{"formula": "amorphous In-Ga-Zn-O (In:Ga:Zn = 1:3:6)", "case": "O atom (bonded to 2 Ga and 1 Zn at 1.83 to 1.96 Å), pristine, quenched model 6", "xc": "HSE06 on r²SCAN geometries", "remark": "such values missed their lab check; a learned potential made the glass", "quadrupole coupling C_Q of ¹⁷O [MHz]": 5.31}
{"formula": "amorphous In-Ga-Zn-O (In:Ga:Zn = 1:2:1)", "case": "O atom (bonded to 2 In and 2 Zn; 3.09 Å from the defect) at interstitial H (charge -1; as a hydroxyl; nearest metals Zn at 2.5 Å, Zn at 2.5 Å, Ga at 2.6 Å, Ga at 2.6 Å and Ga at 2.9 Å)", "xc": "LAK on r²SCAN geometries", "remark": "such values missed their lab check; a learned potential made the glass; metals trap two of the electrons, and in HSE06 such forms are almost never as stable as charge +1; includes a lasting rearrangement of the glass", "quadrupole coupling C_Q of ¹⁷O [MHz]": 3.36}